Calculated properties

Ba2Pt8As (Cm)
functional: DFT (r2SCAN)
a-axis length: 5.596 Å
length of lattice vector b: 18.28 Å
unit-cell edge length c: 4.264 Å

RaCuB2O5 (C2)
functional: DFT (r2SCAN)
a-axis length: 6.532 Å
length of lattice vector b: 9.222 Å
unit-cell edge length c: 4.186 Å

Al5InAs6 (R3, #146)
functional: DFT (r2SCAN)
a-axis length: 7.018 Å
unit-cell edge length c: 20.00 Å

NiPd4Mg5 (P4/mmm, #123)
functional: DFT (r2SCAN)
a-axis length: 3.036 Å
unit-cell edge length c: 16.58 Å

Y2Sc2CSb2 (I4/mmm), Bi substituting for Sb, 1 in 10
functional: DFT (r2SCAN)
a-axis length: 4.496 Å
unit-cell edge length c: 15.71 Å
⟨d_NN⟩ (dopant site, 9-fold coordination): 3.197 Å
relative change in volume per atom: 0.413 %

hexagonal tungsten silicide (P6222, #180), tin on the silicon site, 2.78% Sn
functional: DFT (r2SCAN)
a-axis length: 4.601 Å
unit-cell edge length c: 6.636 Å
⟨d_NN⟩ (dopant site, 10-fold coordination): 2.702 Å
relative change in volume per atom: 1.315 %

PdTi5Sb2 (C2/c, #15)
functional: DFT (r2SCAN)
a-axis length: 11.68 Å
length of lattice vector b: 10.45 Å
unit-cell edge length c: 5.205 Å

tantalum(V) oxide (Cmmm, #65), tin on the tantalum site, 1 in 8
functional: DFT (r2SCAN)
a-axis length: 3.861 Å
length of lattice vector b: 13.11 Å
unit-cell edge length c: 3.875 Å
⟨d_NN⟩ (dopant site, 6-fold coordination): 2.049 Å
relative change in volume per atom: 1.087 %

Al6Cu3Ni2Co (Cmmm, #65)
functional: DFT (r2SCAN)
a-axis length: 5.779 Å
length of lattice vector b: 17.36 Å
unit-cell edge length c: 2.927 Å

AlAg2NaF6 (R-3, #148), lead on the sodium site, 1 in 4
functional: DFT (r2SCAN)
a-axis length: 5.743 Å
unit-cell edge length c: 13.49 Å
⟨d_NN⟩ (dopant site, 6-fold coordination): 2.470 Å
relative change in volume per atom: 3.785 %

Ga2Rh3Ca (P6/mmm, #191)
functional: DFT (r2SCAN)
a-axis length: 5.600 Å
unit-cell edge length c: 3.777 Å

CaNa2GeBr6 (R3, #146)
functional: hybrid DFT (HSE06)
a-axis length: 7.353 Å
unit-cell edge length c: 19.71 Å